Computed values

crystal, space group, system, theory, remark, result
GeSbTe, Pnna, "sheet, 1 layer", r²SCAN+D3(BJ), -, hole effective mass mh* harmonically averaged over directions 0.661 m_e
Pb2Mg2As2O8ClF, C2, -, DFT-PBEsol, doubtful, hole effective mass mh* harmonically averaged over directions 2.709 m_e
cubic spinel zinc orthogermanate, -, -, vdW-DF-C09, -, hole effective mass mh* harmonically averaged over directions 1.192 m_e
Cd4 S1 Se3 Te2 Zn2, No. 8, -, DFT-r2SCAN, -, hole effective mass mh* harmonically averaged over directions 0.213 m_e
Cu2InAlTe4, I-42m, -, DFT-HSE06, -, hole effective mass mh* harmonically averaged over directions 0.248 m_e
Mg3 O5 Se1 Zn3, No. 155, -, DFT-r2SCAN, -, hole effective mass mh* harmonically averaged over directions 1.263 m_e
Ag2 Na2 Se4 Th1, No. 12, -, DFT-PBEsol, -, hole effective mass mh* harmonically averaged over directions 0.452 m_e; G_Hill 13.28 GPa; E_VRH 35.25 GPa; Poisson's ratio (Hill) 0.327; aggregate compressional wave velocity VP 2.897 km/s
Al3GaP3Sb, Amm2, -, DFT-r2SCAN, -, "hole effective mass mh* harmonically averaged over directions 0.216 m_e; G_Hill 46.50 GPa; E_VRH 116.5 GPa; Poisson's ratio (Hill) 0.253; theoretical Vickers hardness (Hv, empirical model) 7.021 GPa; aggregate compressional wave velocity VP 6.453 km/s"
InAl2As2Sb, I-4m2, -, TASK, -, hole effective mass mh* harmonically averaged over directions 0.227 m_e
Ag1 Sc1 Se1 Sr1 Te2, No. 36, -, r²SCAN+rVV10, -, hole effective mass mh* harmonically averaged over directions 0.351 m_e
I6 Mg2 Mn1, No. 162, -, DFT-HSE06, doubtful, hole effective mass mh* harmonically averaged over directions 1.164 m_e
Se5 Sr2 Te1, No. 35, -, DFT-r2SCAN, -, hole effective mass mh* harmonically averaged over directions 0.704 m_e; median photon energy of the optical transitions 3.790 eV; excess enthalpy over a mechanical mixture of P4̄21m SrTe₃ and P4̄21m SrSe₃ -26.73 meV atom⁻¹